NaGaGeSeS<sub>3</sub> (P1, triclinic) | B3LYP | ΔE<sub>mix</sub> vs. I-4 NaGaGeS<sub>4</sub> and I-4 NaGaGeSe<sub>4</sub>: 1.07 meV per atom
NaGaGeSe2S2 (C2) | B3LYP | ΔE<sub>mix</sub> vs. I-4 NaGaGeS<sub>4</sub> and I-4 NaGaGeSe<sub>4</sub>: -0.311 meV per atom